DFT results

r²SCAN and HSE06 run on wurtzite MnSe finished: ε_∞ = 5.34, ionic dielectric constant ε_ion = 2.50, refr. index = 2.31, refractive index anisotropy (Δn) = 0.028, reflectivity below the band gap = 0.157, clamped-ion polarisability = 7.06 Å³ per formula unit; vs measured: MnSe (Fm-3m): refractive index 2.83 (long-wavelength limit, n infinity); MnSe (α, Fm-3m): electronic permittivity 8 (between 0.1 and 1.0 eV, infrared reflectivity dispersion analysis)
PBEsol + spin-orbit coupling run on Pt2Te3 (R-3m, #166) finished: λ_e-ph = 0.25, Σλ_ν/λ for the three lowest phonon branches (ν = 1–3) = 25 %, superconducting T_c = 0.00 K, anisotropic superconducting transition temperature = 0.00 K, phonon-enhanced Sommerfeld coefficient = 4.0 mJ/(K² mol of formula units), density of states at the Fermi level for both spins = 0.27 per eV per atom
HSE06 run on CsFeMo2O8 (P-3, #147) finished: ε_∞ = 3.20, refr. index = 1.79, refractive index anisotropy (Δn) = 0.096, reflectivity below the band gap = 0.080, clamped-ion polarisability = 22.3 Å³ per formula unit
r²SCAN+rVV10 run on LaCuTe2 (P21/c, #14) finished: average self-force constant of La = 96 N/m, average self-force constant of Cu = 45 N/m, average self-force constant of Te = 95 N/m
HSE06 + spin-orbit coupling run on C6H10CdCl4N2 (P21/c, #14), mobile holes (h⁺) finished: (S²σ/τ)_max at T = 300 K = 6.6 ×10¹⁰ W/(m K² s), (S²σ/τ)_max at T = 600 K = 14 ×10¹⁰ W/(m K² s), (S²σ/τ)_max at T = 900 K = 18 ×10¹⁰ W/(m K² s)
r²SCAN + spin-orbit coupling run on BaCaZnTe3 (Cmcm, #63), mobile electrons finished: absolute Seebeck coefficient S(T = 300 K) at doping level N = 1e+18 cm⁻³ = -392 uV/K, absolute Seebeck coefficient S(T = 300 K) at doping level N = 1e+19 cm⁻³ = -203 uV/K, absolute Seebeck coefficient S(T = 300 K) at doping level N = 1e+20 cm⁻³ = -66 uV/K
r²SCAN + spin-orbit coupling run on Cu2ZnSiTeSe3 (Cm) (remark: The undoped crystal's own electrons and holes change the coefficient by 10 μV/K or more up to 10¹⁸ per cm³ at 600 K and up to 10¹⁹ at 900 K, and the second set's often at heavier doping and lower temperature too. Those values, of which some even have their sign reversed, hang on the gap, and on giving electrons and holes the same relaxation time. r2SCAN usually makes a gap too narrow. HSE06 gives these bands a gap of 1.27 eV) finished: intrinsic σ/τ at 600 K = 0.0077 ×10¹⁸ per Ω m s, intrinsic σ/τ at 900 K = 0.13 ×10¹⁸ per Ω m s
r²SCAN + spin-orbit coupling run on CaRhIn4 (Pmma, #51) (remark: The undoped crystal's own electrons and holes change the coefficient by 10 μV/K or more up to 10²¹ per cm³ at 300 K, up to 10²¹ at 600 K and up to 10²¹ at 900 K, and the second set's often at heavier doping and lower temperature too. Those values, of which some even have their sign reversed, hang on the overlap, and on giving electrons and holes the same relaxation time. HSE06 gives these bands no gap) finished: intrinsic c-axis thermopower at 300 K = 0 uV/K, intrinsic c-axis thermopower at 600 K = 0 uV/K, intrinsic c-axis thermopower at 900 K = 0 uV/K
r²SCAN + spin-orbit coupling run on Sr2CaBN3 (P4/mmm, #123), mobile electrons finished: absolute Seebeck coefficient S(T = 600 K) at doping level N = 1e+18 cm⁻³ = -453 uV/K, absolute Seebeck coefficient S(T = 600 K) at doping level N = 1e+19 cm⁻³ = -259 uV/K, absolute Seebeck coefficient S(T = 600 K) at doping level N = 1e+20 cm⁻³ = -100 uV/K
r2SCAN run on BiPO4 (P21/m) finished: Raman shift Δν̃ of the most intense peak = 230 cm⁻¹, percent of the area under the Raman spectrum due to the strongest band = 54, differential Raman cross section per unit volume of the strongest line = 590 ×10⁻⁹ per cm per sr, Raman scattering efficiency dS/dΩ summed over all modes = 1100 ×10⁻⁹ per cm per sr, mean ε_∞ = 3.79
HSE06 run on CsO3 (P21/c, #14) finished: ε_∞ = 2.43, refr. index = 1.56, refractive index anisotropy (Δn) = 0.217, reflectivity below the band gap = 0.048, clamped-ion polarisability = 6.31 Å³ per formula unit
r²SCAN+rVV10 run on Cu2CdGeTeSe3 (Cm) finished: nearest-neighbour Cu–Se distance = 2.40 angstrom, nearest-neighbour Ge–Se distance = 2.40 angstrom, nearest-neighbour Cu–Te distance = 2.54 angstrom, nearest-neighbour Cd–Se distance = 2.65 angstrom